{"compound": "alpha-cristobalite SiO2", "space_group": "P41212", "system": "neutral Si interstitial, 24-atom cell", "method": "PBEsol", "median of the energy distribution of optical transitions [eV]": 10.63}
{"compound": "strontium oxide (SrO₂)", "space_group": "#62", "method": "PBEsol", "median of the energy distribution of optical transitions [eV]": 9.479}
{"compound": "lithium copper silver chloride (LiCuAg₂Cl₄)", "space_group": "#121", "method": "r2SCAN0", "median of the energy distribution of optical transitions [eV]": 11.34}
{"compound": "Ag₂CdSnTe₃Se", "space_group": "#8", "method": "HSE06", "median of the energy distribution of optical transitions [eV]": 4.499}
{"compound": "RhPS", "space_group": "#198", "method": "HSE06", "median of the energy distribution of optical transitions [eV]": 4.790}
{"compound": "MgGaAlS₃Se", "space_group": "#8", "method": "WC", "median of the energy distribution of optical transitions [eV]": 6.005}
{"compound": "AlGeS₃", "space_group": "#162", "method": "HSE06+D3", "median of the energy distribution of optical transitions [eV]": 7.148}
{"compound": "copper aluminum bromide (CuAlBr₄)", "space_group": "#5", "method": "r²SCAN", "median of the energy distribution of optical transitions [eV]": 8.607}
{"compound": "Sc₂VAsO₈", "space_group": "#119", "method": "PBEsol", "median of the energy distribution of optical transitions [eV]": 6.983}
{"compound": "lithium silver oxide (Li₅AgO₄)", "space_group": "#12", "method": "mBJ", "median of the energy distribution of optical transitions [eV]": 4.594}
{"compound": "KTaO3", "space_group": "Pm-3m", "method": "LDA", "median of the energy distribution of optical transitions [eV]": 6.040}
{"compound": "IrBiSe", "space_group": "P213", "method": "PBEsol", "median of the energy distribution of optical transitions [eV]": 2.466}
{"compound": "cobalt copper chromium oxide (CoCuCr₂O₈)", "space_group": "#12", "method": "PBEsol", "median of the energy distribution of optical transitions [eV]": 1.510}
{"compound": "chalcopyrite ZnSiAs₂", "system": "tin at the silicon position, sublattice concentration 1/8", "method": "PBEsol", "median of the energy distribution of optical transitions [eV]": 3.624}
{"compound": "Ba2SnSiS6", "space_group": "C2", "method": "HSE06", "median of the energy distribution of optical transitions [eV]": 7.508}
{"compound": "Sr₂Y₂Cu₂SeSTe₄", "space_group": "#38", "method": "B3LYP", "median of the energy distribution of optical transitions [eV]": 5.721}
{"compound": "Mg2Cd3SSe4", "space_group": "Cm", "method": "HSE06", "median of the energy distribution of optical transitions [eV]": 6.512}
{"compound": "ramsdellite-type TiO₂", "method": "HSE06", "median of the energy distribution of optical transitions [eV]": 8.090}
{"compound": "Al₃GaSe₂S₂Te₂", "space_group": "#1", "method": "MS-PBEl", "median of the energy distribution of optical transitions [eV]": 5.823}
{"compound": "Ag₃TeSe₂SF", "space_group": "#8", "method": "HSE06", "median of the energy distribution of optical transitions [eV]": 5.875, "Ag₃TeS₃F–Ag₃TeSe₃F mixing energy (R3m endmembers as reference) [meV per atom]": 1.547}
{"compound": "lithium zinc cadmium nitride (Li₈ZnCdN₄)", "space_group": "#10", "method": "DD-r2SCANH", "median of the energy distribution of optical transitions [eV]": 5.912}
{"compound": "lithium gallium sulfide (LiGaS₂)", "space_group": "#122", "method": "r²SCAN", "median of the energy distribution of optical transitions [eV]": 7.068}
{"compound": "strontium scandium silver telluride (SrScAgTe₃)", "space_group": "#63", "method": "HSE06", "median of the energy distribution of optical transitions [eV]": 4.483}
{"compound": "LaCuSO", "space_group": "R3m", "method": "HSE06", "median of the energy distribution of optical transitions [eV]": 6.665}